Computed values

Within LAK + Boltzmann transport with a constant mean free path, NaPd3O4 (space group Pm-3n) (DFT-r2SCAN optimised crystal structure) (remark: the same calculation in r2SCAN missed its lab check) is found to have an ordinary Hall coefficient for ωcτ ≪ 1 at 295 K (RH < 0 for electrons) of 1.29 ×10⁻¹⁰ m³/C.

HfI3 (space group P63/mcm) (DFT-r2SCAN optimised crystal structure) was studied in PBEsol + Boltzmann transport with a constant relaxation time (remark: the same calculation in r2SCAN missed its lab check on Hall coefficients for a constant mean free path; without dispersion, so weakly bound layers or chains may lie too far apart; so anisotropic that a polycrystal's value can lie far from the mean), where its low-field ordinary Hall constant at 295 K for a field applied along the a direction (positive if hole-like) equals -2.60 ×10⁻¹⁰ m³/C, its low-field ordinary Hall coefficient RH at 295 K for B ∥ c equals -62.2 ×10⁻¹⁰ m³/C and its orientationally averaged weak-field ordinary Hall coefficient at 295 K equals -22.5 ×10⁻¹⁰ m³/C.

Within PBEsol + Boltzmann transport with electron-phonon scattering, B2 ScZn (space group Pm-3m) (remark: the same calculation in r2SCAN missed its lab check on Hall coefficients for a constant mean free path; may not be converged) is found to have an ordinary Hall coefficient for ωcτ ≪ 1 at 295 K (RH < 0 for electrons) of 0.048 ×10⁻¹⁰ m³/C.

Rh3Se8 (space group R-3) (DFT-r2SCAN optimised crystal structure) was studied in HSE06 + Boltzmann transport with a constant mean free path (remark: the same calculation in r2SCAN missed its lab check; so anisotropic that a polycrystal's value can lie far from the mean), where its low-field ordinary Hall constant at 295 K for a field applied along the a direction (positive if hole-like) equals -17.7 ×10⁻¹⁰ m³/C, its low-field ordinary Hall coefficient RH at 295 K for B ∥ c equals -12.5 ×10⁻¹⁰ m³/C and its orientationally averaged weak-field ordinary Hall coefficient at 295 K equals -15.9 ×10⁻¹⁰ m³/C.

Nb5Pd4P4 (space group I4/m) (DFT-r2SCAN optimised crystal structure) was studied in PBEsol + Boltzmann transport with a constant mean free path (remark: the same calculation in r2SCAN missed its lab check), where its low-field ordinary Hall constant at 295 K for a field applied along the a direction (positive if hole-like) equals 1.60 ×10⁻¹⁰ m³/C, its low-field ordinary Hall coefficient RH at 295 K for B ∥ c equals 5.94 ×10⁻¹⁰ m³/C and its orientationally averaged weak-field ordinary Hall coefficient at 295 K equals 3.05 ×10⁻¹⁰ m³/C.

Within HSE06 + Boltzmann transport with a constant relaxation time, YCo2Si2 (space group I4/mmm) (DFT-r2SCAN optimised crystal structure) (remark: the same calculation in r2SCAN missed its lab check on Hall coefficients for a constant mean free path; a component's sign depends on the scattering that is assumed) is found to have a low-field ordinary Hall constant at 295 K for a field applied along the a direction (positive if hole-like) of 4.15 ×10⁻¹⁰ m³/C, a low-field ordinary Hall coefficient RH at 295 K for B ∥ c of 2.40 ×10⁻¹⁰ m³/C and an orientationally averaged weak-field ordinary Hall coefficient at 295 K of 3.57 ×10⁻¹⁰ m³/C.

antiperovskite Sc3SnC (DFT-r2SCAN optimised crystal structure) was studied in r2SCAN + spin-orbit coupling + Boltzmann transport with a constant relaxation time (remark: the same calculation in r2SCAN missed its lab check on Hall coefficients for a constant mean free path), where its ordinary Hall coefficient for ωcτ ≪ 1 at 295 K (RH < 0 for electrons) equals -4.12 ×10⁻¹⁰ m³/C.

Within LAK + Boltzmann transport with a constant mean free path, ScAg4 (space group I4/m) (DFT-r2SCAN optimised crystal structure) (remark: the same calculation in r2SCAN missed its lab check; a component's sign depends on the scattering that is assumed) is found to have a low-field ordinary Hall constant at 295 K for a field applied along the a direction (positive if hole-like) of 3.40 ×10⁻¹⁰ m³/C, a low-field ordinary Hall coefficient RH at 295 K for B ∥ c of 1.72 ×10⁻¹⁰ m³/C and an orientationally averaged weak-field ordinary Hall coefficient at 295 K of 2.84 ×10⁻¹⁰ m³/C.

Within r2SCAN + spin-orbit coupling + Boltzmann transport with a constant mean free path, D022-TiGa3 (space group I4/mmm) (r2SCAN structure) (remark: the same calculation in r2SCAN missed its lab check; a component's sign depends on the scattering that is assumed) is found to have a low-field ordinary Hall constant at 295 K for a field applied along the a direction (positive if hole-like) of 2.03 ×10⁻¹⁰ m³/C, a low-field ordinary Hall coefficient RH at 295 K for B ∥ c of 2.58 ×10⁻¹⁰ m³/C and an orientationally averaged weak-field ordinary Hall coefficient at 295 K of 2.21 ×10⁻¹⁰ m³/C.

Within LAK + Boltzmann transport with a constant mean free path, InP3 (space group R-3m) (r2SCAN structure) (remark: the same calculation in r2SCAN missed its lab check; its Fermi surface is small, so slight doping could change this greatly; the mean Hall coefficient's sign depends on the scattering that is assumed) is found to have a low-field ordinary Hall constant at 295 K for a field applied along the a direction (positive if hole-like) of 18.6 ×10⁻¹⁰ m³/C, a low-field ordinary Hall coefficient RH at 295 K for B ∥ c of -8.07 ×10⁻¹⁰ m³/C and an orientationally averaged weak-field ordinary Hall coefficient at 295 K of 9.71 ×10⁻¹⁰ m³/C.

Within PBEsol + Boltzmann transport with a constant mean free path, L12 Cu3Au (space group Pm-3m) (DFT-r2SCAN optimised crystal structure) (remark: the same calculation in r2SCAN missed its lab check; the mean Hall coefficient's sign depends on the scattering that is assumed) is found to have an ordinary Hall coefficient for ωcτ ≪ 1 at 295 K (RH < 0 for electrons) of 0.014 ×10⁻¹⁰ m³/C.

Within PBEsol + Boltzmann transport with a constant mean free path, B2 CuBe (DFT-r2SCAN optimised crystal structure) (remark: the same calculation in r2SCAN missed its lab check) is found to have an ordinary Hall coefficient for ωcτ ≪ 1 at 295 K (RH < 0 for electrons) of 0.452 ×10⁻¹⁰ m³/C.